Simulation summary

Compound  Symmetry  System  Method  Remark  Stretching force constant between cadmium and each of its 4 nearest carbon atoms [eV/Å²]
3C-SiC  F-43m  Cd on Si's site, charge +1, 3 unpaired electrons  PBEsol  from a small supercell, whose images affect the defect strongly; sensitive to a small gap between the defect's levels  6.9